First-principles data

According to LAK on r2SCAN geometries, an O atom (bonded to 1 In, 1 Ga and 2 Zn; 3.98 Å from the defect) at interstitial H (charge -1; as H on metal; nearest metals Zn at 1.6 Å, In at 2.1 Å, Ga at 2.3 Å, Ga at 2.9 Å and Ga at 3.0 Å) in a-InGaZnO4 model prepared by cooling at 270 K/ps (remark: such values missed their lab check; a learned potential made the glass; usually not the lowest form at this charge) has a quadrupole coupling C_Q of ¹⁷O of 1.74 MHz.
At the DFT (r2SCAN) level, an O atom (bonded to 1 Ga and 2 Zn at 1.84 to 1.95 Å) in amorphous mixed oxide of indium, gallium and zinc in the atomic proportions 1:1:4 (pristine structure from quench run 3) (remark: such values missed their lab check; a learned potential made the glass) shows a quadrupole coupling C_Q of ¹⁷O of 4.71 MHz and a field-gradient asymmetry η of 0.79.
According to DFT (r2SCAN), an O atom (bonded to 1 In, 2 Ga and 1 Zn at 1.90 to 2.51 Å) in amorphous mixed oxide of indium, gallium and zinc in the atomic proportions 4:2:3 (pristine structure from quench run 2) (remark: such values missed their lab check; a learned potential made the glass) has a quadrupole coupling C_Q of ¹⁷O of 2.24 MHz and a field-gradient asymmetry η of 0.42.
According to LAK on r2SCAN geometries, an O atom (bonded to 1 Ga and 3 Zn; 3.48 Å from the defect) at an O vacancy (charge 0; the missing O was bonded to 1 In, 1 Ga and 1 Zn; nearest metals Ga at 1.7 Å, In at 1.8 Å, Zn at 2.5 Å, Zn at 3.3 Å and Zn at 3.5 Å) in amorphous In-Ga-Zn oxide (In:Ga:Zn = 1:3:6) (remark: such values missed their lab check; a learned potential made the glass) has a quadrupole coupling C_Q of ¹⁷O of -2.65 MHz.
According to DFT (r2SCAN), an O atom (bonded to 1 In and 2 Zn; 3.56 Å from the defect) at an O vacancy holding one H (charge -1; as H on metal; the missing O was bonded to 1 In, 1 Ga and 1 Zn; nearest metals Ga at 1.8 Å, Zn at 2.0 Å, In at 2.5 Å, Zn at 3.0 Å and Zn at 3.3 Å) in amorphous In-Ga-Zn oxide (In:Ga:Zn = 2:1:2) (remark: such values missed their lab check; a learned potential made the glass; it may ionize in a larger cell; metals trap two of the electrons, and in HSE06 such forms are almost never as stable as charge +1; includes a lasting rearrangement of the glass) has a quadrupole coupling C_Q of ¹⁷O of 5.03 MHz and a field-gradient asymmetry η of 0.29.
At the HSE06 on r2SCAN geometries level, an O atom (bonded to 1 In, 1 Ga and 2 Zn; to 1 In, 1 Ga and 1 Zn without the defect; 2.57 Å from the defect) at interstitial H (charge -1; as a hydroxyl; nearest metals Ga at 2.4 Å, In at 2.6 Å, Ga at 2.6 Å, In at 3.0 Å and Zn at 3.1 Å) in amorphous mixed oxide of indium, gallium and zinc in the atomic proportions 2:3:1 (remark: such values missed their lab check; a learned potential made the glass; metals trap two of the electrons, and in HSE06 such forms are almost never as stable as charge +1) shows a quadrupole coupling C_Q of ¹⁷O of -1.73 MHz.
According to DFT (r2SCAN), an O atom (bonded to 4 In; 3.35 Å from the defect) at an O vacancy holding one H (charge -1; as H on metal; the missing O was bonded to 3 In; nearest metals In at 2.1 Å, In at 2.2 Å, In at 2.3 Å, In at 2.6 Å and In at 3.6 Å) in amorphous mixed oxide of indium, gallium and zinc in the atomic proportions 10:1:1 (remark: such values missed their lab check; a learned potential made the glass; it may ionize in a larger cell; metals trap two of the electrons, and in HSE06 such forms are almost never as stable as charge +1) has a quadrupole coupling C_Q of ¹⁷O of 1.07 MHz and a field-gradient asymmetry η of 0.83.
At the HSE06 on r2SCAN geometries level, an O atom (bonded to 4 Zn; 3.74 Å from the defect) at interstitial H (charge +1; as a hydroxyl; nearest metals Zn at 2.3 Å, Zn at 2.3 Å, Zn at 2.5 Å, Zn at 2.5 Å and In at 2.6 Å) in a-InZnO (In:Zn = 1:3) (remark: such values missed their lab check; a learned potential made the glass) shows a quadrupole coupling C_Q of ¹⁷O of 1.76 MHz.
According to DFT (r2SCAN), an O atom (bonded to 1 In and 2 Zn; 3.39 Å from the defect) at an O vacancy (charge 0; the missing O was bonded to 1 In, 2 Ga and 1 Zn; nearest metals Ga at 1.5 Å, In at 1.9 Å, Zn at 2.0 Å, Ga at 2.4 Å and In at 3.2 Å) in amorphous mixed oxide of indium, gallium and zinc in the atomic proportions 2:1:3 (remark: such values missed their lab check; a learned potential made the glass) has a quadrupole coupling C_Q of ¹⁷O of 5.30 MHz and a field-gradient asymmetry η of 0.36.
At the r2SCAN with semicore states level, an O atom (bonded to 3 In and 1 Ga at 2.13 to 2.38 Å) in amorphous mixed oxide of indium, gallium and zinc in the atomic proportions 3:1:2 (pristine structure from quench run 2) (remark: such values missed their lab check; a learned potential made the glass) shows a quadrupole coupling C_Q of ¹⁷O of 3.41 MHz.
According to HSE06 on r2SCAN geometries, an O atom (bonded to 1 In and 3 Zn; 3.30 Å from the defect) at an O vacancy (charge +2; the missing O was bonded to 1 In, 1 Ga and 2 Zn; nearest metals Zn at 1.9 Å, Ga at 2.0 Å, In at 2.0 Å, Zn at 2.7 Å and Zn at 3.7 Å) in amorphous mixed oxide of indium, gallium and zinc in the atomic proportions 2:1:1 (remark: such values missed their lab check; a learned potential made the glass; includes a lasting rearrangement of the glass) has a quadrupole coupling C_Q of ¹⁷O of 1.76 MHz.
At the HSE06 on r2SCAN geometries level, an O atom (bonded to 1 In and 3 Ga; to 1 In and 2 Ga without the defect; 3.07 Å from the defect) at an O vacancy (charge +2; the missing O was bonded to 1 In and 2 Ga; nearest metals Ga at 1.8 Å, In at 2.3 Å, Ga at 2.7 Å, Ga at 2.8 Å and In at 3.2 Å) in a-InGaO (In:Ga = 1:1) (remark: such values missed their lab check; a learned potential made the glass; includes a lasting rearrangement of the glass) shows a quadrupole coupling C_Q of ¹⁷O of -3.02 MHz.